Computed values

1T-zirconium diselenide (P-3m1, no. 164) by LDA (remark: doubtful: it includes the strain energy of another functional's geometry) -> energy relative to the P42/nmc structure -227.1 meV/atom
cubic ZrS2 (zirconium disulfide) (Fm-3m, no. 225) by AM05 (remark: doubtful: it includes the strain energy of another functional's geometry) -> energy relative to the P42/nmc structure 55.63 meV/atom